Simulation summary

formula	system	functional	remark	log10 k_uni (s⁻¹) in the high-pressure limit at 200 °C	log10 k_uni (s⁻¹) in the high-pressure limit at 300 °C	log10 k_uni (s⁻¹) in the high-pressure limit at 400 °C
gas-phase reaction Li(OEt) → LiH + MeCHO	-	transition-state theory on PBE0-D3(BJ)	not checked against measurements; the saddle lies below the separated products	-5.9	-1.8	1.0
the gas-phase reaction GeMe3(nBu) → GeHMe3 + C4H8	C4H8: 1-butene	transition-state theory on r²SCAN-D4//PBE0-D3(BJ)	not checked against measurements	-26.0	-19.1	-14.2
gas-phase reaction Hf(OiPr)4 → Hf(OH)(OiPr)3 + propene	-	transition-state theory on r²SCAN-D4//PBE0-D3(BJ)	not checked against measurements	-13.5	-8.7	-5.3
gas-phase reaction Hf(NEt2)4 → HfH(NEt2)3 + EtN=CHMe	-	transition-state theory on ωB97M(2)//PBE0-D3(BJ)	not checked against measurements	-6.0	-2.7	-0.3
gas-phase reaction BiH2I → BiH + HI	-	transition-state theory on r²SCAN-D4//ωB97M-V	not checked against measurements; the products need a change of spin	0.5	2.8	4.5
gas-phase reaction TiCl3(OiPr) → TiCl3(OH) + propene	-	transition-state theory on ωB97M-V//PBE0-D3(BJ)	not checked against measurements	-7.7	-3.9	-1.2
gas-phase reaction Ge(iPr)4 → GeH(iPr)3 + propene	-	transition-state theory on r²SCAN-D4//PBE0-D3(BJ)	not checked against measurements	-25.4	-18.4	-13.5
gas-phase reaction WHF4 → WF3 + HF	-	transition-state theory on ωB97M-V//PBE0-D3(BJ)	not checked against measurements; the products need a change of spin	-7.9	-4.2	-1.5
gas-phase reaction SnH3(hmds) → SnH2 + SiMe3(NHSiMe3)	hmds: bis(trimethylsilyl)amido	transition-state theory on CCSD(T)//PBE0-D3(BJ)	not checked against measurements	-8.3	-4.6	-1.9
the gas-phase reaction SiH3(OiPr) → SiH4 + Me2CO	-	transition-state theory on ωB97M(2)//PBE0-D3(BJ)	not checked against measurements	-19.1	-13.5	-9.6
gas-phase reaction GaH2(tBu) → GaH + isobutane	-	transition-state theory on CCSD(T)//ωB97M-V	not checked against measurements	-11.4	-7.2	-4.2
gas-phase reaction SnH3(iBu) → SnH4 + Me2C=CH2	-	transition-state theory on ωB97M-V//PBE0-D3(BJ)	not checked against measurements	-21.7	-15.6	-11.3
gas-phase reaction HfCl3(NiPr2) → HfCl3(NHiPr) + propene	-	transition-state theory on ωB97M-V//PBE0-D3(BJ)	not checked against measurements	-17.4	-11.9	-8.0
gas-phase reaction GaH2(vinyl) → GaH + C2H4	-	transition-state theory on ωB97M(2)//PBE0-D3(BJ)	not checked against measurements	-15.9	-10.8	-7.2
gas-phase reaction Bi(NEtMe)3 → Bi(NHMe)(NEtMe)2 + C2H4	-	transition-state theory on PBE0-D3(BJ)	not checked against measurements	-14.0	-9.2	-5.9
gas-phase reaction GeCl3(NEtMe) → GeHCl3 + MeN=CHMe	-	transition-state theory on PBE0-D3(BJ)	not checked against measurements	-16.2	-11.1	-7.5
gas-phase reaction Mo(OMe)5 → MoH(OMe)4 + HCHO	-	transition-state theory on PBE0-D3(BJ)	not checked against measurements; the saddle lies below the separated products	-8.6	-4.8	-2.1
gas-phase reaction Hf(NMe2)4 → HfH(NMe2)3 + MeN=CH2	-	transition-state theory on PBE0-D3(BJ)	not checked against measurements; the saddle lies below the separated products	-7.8	-4.2	-1.6
gas-phase reaction TeH(OEt) → TeH(OH) + C2H4	-	transition-state theory on ωB97M-V//PBE0-D3(BJ)	not checked against measurements	-14.7	-9.7	-6.2
gas-phase reaction GeH3(vinyl) → GeH4 + C2H2	-	transition-state theory on r²SCAN-D4//PBE0-D3(BJ)	not checked against measurements	-26.4	-19.3	-14.4
gas-phase reaction SiH3(hmds) → SiH2 + SiMe3(NHSiMe3)	hmds: bis(trimethylsilyl)amido	transition-state theory on PBE0-D3(BJ)	not checked against measurements; the saddle lies below the separated products	-17.9	-12.4	-8.5
the gas-phase reaction BiH2(iBu) → BiH + isobutane	-	transition-state theory on ωB97M-V//PBE0-D3(BJ)	not checked against measurements; the products need a change of spin	-3.2	-0.3	1.8
the gas-phase reaction ZnH(OiPr) → ZnH2 + Me2CO	-	transition-state theory on PBE0-D3(BJ)	not checked against measurements	-1.1	1.5	3.3
gas-phase reaction BH2(NHtBu) → BH2(NH2) + Me2C=CH2	-	transition-state theory on r²SCAN-D4//PBE0-D3(BJ)	not checked against measurements	-19.6	-13.6	-9.3